According to r²SCAN, Pt6TlSn [P4/mmm] has a mean Bader basin volume V_Bader of Pt of 17.2 Å^3, a mean Bader basin volume V_Bader of Tl of 15.6 Å^3 and a mean Bader basin volume V_Bader of Sn of 13.3 Å^3. At the r²SCAN level, Hf2AuZn [P4/mmm] shows a mean Bader basin volume V_Bader of Hf of 15.6 Å^3, a mean Bader basin volume V_Bader of Au of 25.4 Å^3 and a mean Bader basin volume V_Bader of Zn of 17.6 Å^3. According to r²SCAN, LiGdW2O8 [P-1] has a mean Bader basin volume V_Bader of Li of 3.5 Å^3, a mean Bader basin volume V_Bader of Gd of 14.2 Å^3, a mean Bader basin volume V_Bader of W of 9.1 Å^3 and a mean Bader basin volume V_Bader of O of 14.4 Å^3. According to r²SCAN, Rb3SrMg2F9 [P-3m1] has a mean Bader basin volume V_Bader of Rb of 23.6 Å^3, a mean Bader basin volume V_Bader of Sr of 15.8 Å^3, a mean Bader basin volume V_Bader of Mg of 4.6 Å^3 and a mean Bader basin volume V_Bader of F of 15.1 Å^3. At the r2SCAN+rVV10 level, C7H8Cl2Pt [C2/c] shows a mean Bader basin volume V_Bader of Pt of 19.3 Å^3, a mean Bader basin volume V_Bader of C of 9.1 Å^3, a mean Bader basin volume V_Bader of H of 6.1 Å^3 and a mean Bader basin volume V_Bader of Cl of 30.7 Å^3. According to r²SCAN, Ba2Au4Ga3Al [P-4m2] has a mean Bader basin volume V_Bader of Ba of 25.4 Å^3, a mean Bader basin volume V_Bader of Au of 28.4 Å^3, a mean Bader basin volume V_Bader of Ga of 17.3 Å^3 and a mean Bader basin volume V_Bader of Al of 11.5 Å^3. According to r²SCAN, Zr2Zn2InGa [P-6m2] has a mean Bader basin volume V_Bader of Zr of 16.4 Å^3, a mean Bader basin volume V_Bader of Zn of 17.1 Å^3, a mean Bader basin volume V_Bader of In of 22.7 Å^3 and a mean Bader basin volume V_Bader of Ga of 20.1 Å^3. At the r²SCAN level, Mg6MnRh5 [Cmmm] shows a mean Bader basin volume V_Bader of Mg of 5.3 Å^3, a mean Bader basin volume V_Bader of Mn of 18.3 Å^3 and a mean Bader basin volume V_Bader of Rh of 26.4 Å^3. At the r²SCAN level, Mg2Pt4In3 [Cmce] shows a mean Bader basin volume V_Bader of Mg of 7.0 Å^3, a mean Bader basin volume V_Bader of Pt of 26.2 Å^3 and a mean Bader basin volume V_Bader of In of 18.0 Å^3. At the r²SCAN level, Sc4SbS2 [Cmcm] shows a mean Bader basin volume V_Bader of Sc of 13.2 Å^3, a mean Bader basin volume V_Bader of Sb of 39.0 Å^3 and a mean Bader basin volume V_Bader of S of 25.5 Å^3. At the r2SCAN+rVV10 level, IBr3Cl2 [C2/c] shows a mean Bader basin volume V_Bader of I of 37.0 Å^3, a mean Bader basin volume V_Bader of Br of 32.3 Å^3 and a mean Bader basin volume V_Bader of Cl of 29.6 Å^3. According to r²SCAN, Zr2Ni5Rh [Pbam] has a mean Bader basin volume V_Bader of Zr of 12.0 Å^3, a mean Bader basin volume V_Bader of Ni of 13.0 Å^3 and a mean Bader basin volume V_Bader of Rh of 16.9 Å^3. At the r2SCAN+rVV10 level, MgIn3Bi [P-1] shows a mean Bader basin volume V_Bader of Mg of 8.5 Å^3, a mean Bader basin volume V_Bader of In of 28.9 Å^3 and a mean Bader basin volume V_Bader of Bi of 35.9 Å^3. According to r²SCAN, MoNi12Ga3 [P4/mmm] has a mean Bader basin volume V_Bader of Mo of 12.6 Å^3, a mean Bader basin volume V_Bader of Ni of 11.1 Å^3 and a mean Bader basin volume V_Bader of Ga of 11.1 Å^3. At the r²SCAN level, Y2CuGe3 [Pmm2] shows a mean Bader basin volume V_Bader of Y of 16.3 Å^3, a mean Bader basin volume V_Bader of Cu of 18.1 Å^3 and a mean Bader basin volume V_Bader of Ge of 23.1 Å^3. At the r²SCAN level, La4RhGa [C2/c] shows a mean Bader basin volume V_Bader of La of 29.4 Å^3, a mean Bader basin volume V_Bader of Rh of 26.0 Å^3 and a mean Bader basin volume V_Bader of Ga of 34.1 Å^3. At the r²SCAN level, La2Pd3AuP4 [P-4m2] shows a mean Bader basin volume V_Bader of La of 20.7 Å^3, a mean Bader basin volume V_Bader of Pd of 17.4 Å^3, a mean Bader basin volume V_Bader of Au of 20.3 Å^3 and a mean Bader basin volume V_Bader of P of 17.7 Å^3. At the r²SCAN level, La3AgZn3 [Imm2] shows a mean Bader basin volume V_Bader of La of 26.5 Å^3, a mean Bader basin volume V_Bader of Ag of 25.6 Å^3 and a mean Bader basin volume V_Bader of Zn of 24.3 Å^3. At the r2SCAN+U level, Lu2Cu(SO4)2(TeO3)2 [P-1] shows a mean Bader basin volume V_Bader of Lu of 11.8 Å^3, a mean Bader basin volume V_Bader of Cu of 9.0 Å^3, a mean Bader basin volume V_Bader of Te of 19.9 Å^3, a mean Bader basin volume V_Bader of S of 3.5 Å^3 and a mean Bader basin volume V_Bader of O of 15.3 Å^3. According to r²SCAN, CrZrSe3 [R-3] has a mean Bader basin volume V_Bader of Cr of 11.5 Å^3, a mean Bader basin volume V_Bader of Zr of 14.0 Å^3 and a mean Bader basin volume V_Bader of Se of 29.2 Å^3. According to r²SCAN, Fe5Rh [Cmmm] has a mean Bader basin volume V_Bader of Fe of 11.5 Å^3 and a mean Bader basin volume V_Bader of Rh of 16.5 Å^3. According to r²SCAN, MgZr2Mn [P4/mmm] has a mean Bader basin volume V_Bader of Mg of 10.1 Å^3, a mean Bader basin volume V_Bader of Zr of 26.7 Å^3 and a mean Bader basin volume V_Bader of Mn of 20.2 Å^3. At the r²SCAN level, Sr2NiAuAs2 [P-6m2] shows a mean Bader basin volume V_Bader of Sr of 19.0 Å^3, a mean Bader basin volume V_Bader of Ni of 19.7 Å^3, a mean Bader basin volume V_Bader of Au of 27.0 Å^3 and a mean Bader basin volume V_Bader of As of 27.8 Å^3. According to r2SCAN+rVV10, RbSH·H2O [Cmc21] has a mean Bader basin volume V_Bader of Rb of 28.6 Å^3, a mean Bader basin volume V_Bader of O of 21.5 Å^3, a mean Bader basin volume V_Bader of H of 3.4 Å^3 and a mean Bader basin volume V_Bader of S of 34.3 Å^3.